compound & space group & case & functional & result \\
\hline
AlGaIn₂O₆ & P-6m2, #187 & - & PET-OMAD-S (machine-learned potential) & lowest optical phonon at the zone centre (negative if imaginary) 86.82 cm⁻¹; mean lattice thermal conductivity at 300 K 20.30 W/(m K); lattice thermal conductivity across the c axis at 300 K 22.16 W/(m K); lattice thermal conductivity along the c axis at 300 K 16.57 W/(m K); mean lattice thermal conductivity at 300 K with a single isotope of each element 20.37 W/(m K) \\
Ag₂BaP₂Sr & P-3m1, #164 & biaxially strained by -2.4% in the (0001) plane & r2SCAN & lowest optical phonon at the zone centre (negative if imaginary) 77.94 cm⁻¹ \\
AlCdN₃Si & P2₁, #4 & (100)-plane biaxial strain: +3%, cell clamped out of plane & PBEsol & lowest optical phonon at the zone centre (negative if imaginary) 103.1 cm⁻¹ \\
InN₄Sc₂Y & P2/m, #10 & - & PET-OMat-S (machine-learned potential) & lowest optical phonon at the zone centre (negative if imaginary) 111.1 cm⁻¹; mean lattice thermal conductivity at 300 K 7.535 W/(m K); mean lattice thermal conductivity at 300 K with a single isotope of each element 7.538 W/(m K) \\
PbPtS₃Se & C2/m, #12 & - & PET-OMAD-S (machine-learned potential) & lowest optical phonon at the zone centre (negative if imaginary) 41.79 cm⁻¹; mean lattice thermal conductivity at 300 K 4.933 W/(m K); mean lattice thermal conductivity at 300 K with a single isotope of each element 4.973 W/(m K) \\
CNNbTi & P4/mmm, #123 & - & LDA & lowest optical phonon at the zone centre (negative if imaginary) 240.9 cm⁻¹ \\
As₂Sn₂Te₅ & P-3m1, #164 & (0001)-plane biaxial strain: +2%, cell clamped out of plane & rVV10 & lowest optical phonon at the zone centre (negative if imaginary) -56.29 cm⁻¹ \\
Al₅In₂Sb₇ & R3m, #160 & with the lattice vectors of In₂Ga₅Sb₇ & r2SCAN & lowest optical phonon at the zone centre (negative if imaginary) 25.97 cm⁻¹ \\
Ga3AlN2As2 & Cm & on the lattice of Ga3AlN2P2 & PET-OMAD-S (machine-learned potential) & lowest optical phonon at the zone centre (negative if imaginary) 44.30 cm⁻¹ \\
BeAg2SnSe4 & I-4 & - & PBEsol & lowest optical phonon at the zone centre (negative if imaginary) 26.76 cm⁻¹; mean lattice thermal conductivity at 300 K 1.168 W/(m K); lattice thermal conductivity along the c axis at 300 K 0.971 W/(m K); mean lattice thermal conductivity at 300 K with a single isotope of each element 1.172 W/(m K) \\
CaAg2Ge2 & I4/mmm & +2% uniaxial strain along [110] & r2SCAN & lowest optical phonon at the zone centre (negative if imaginary) 57.07 cm⁻¹ \\
Mg2BC2 & I4/mmm & - & HSE06 & lowest optical phonon at the zone centre (negative if imaginary) 229.7 cm⁻¹ \\